DFT results

Q: What does DD-RSH-CAM give for germanium on the aluminum site in AlAs (remark: a lower state may be missing; this method missed its lab check on levels)?
A: The spectral width of the emission at room temperature (h⁺ capture, initial q = 0) is 0.28 eV.

Q: What does HSE06 hybrid DFT give for chlorine on the arsenic site in cubic BAs?
A: The emission FWHM at room temperature for electron capture in charge state +1 is 0.20 eV.

Q: What does DD-RSH-CAM give for a ruthenium interstitial in 2H-MoSe$_2$ (remark: a lower state may be missing; this method missed its lab check on levels)?
A: The emission FWHM at room temperature for electron capture in charge state +1 is 0.17 eV.

Q: What does DD-RSH-CAM give for magnesium on the germanium site in alpha-quartz GeO$_2$ [P3$_1$21]?
A: The emission FWHM at room temperature for electron capture in charge state -1 is 0.83 eV.